{"compound": "Al_4/TiC(100) (clean surface)", "system": "most stable horizontal arrangement", "method": "r²SCAN+rVV10", "d_min(Al-Al) in the cluster [angstrom]": 2.59, "d_min to surface C [angstrom]": 1.99, "total Hirshfeld spin moment of the cluster [μ_B]": 0.0, "adhesion energy from a single-point free-cluster reference at the supported geometry (positive if bound) [eV]": 8.72}
{"compound": "a 6-atom Al cluster on bare RuAl(110)", "system": "lowest flat-lying form", "method": "DFT (PBEsol)", "d_min(Al-Al) in the cluster [angstrom]": 2.57, "d_min to surface Ru [angstrom]": 2.37, "Q_Bader of the cluster [e]": 5.08, "total Hirshfeld spin moment of the cluster [μ_B]": 0.0, "adhesion energy from a single-point free-cluster reference at the supported geometry (positive if bound) [eV]": 17.69}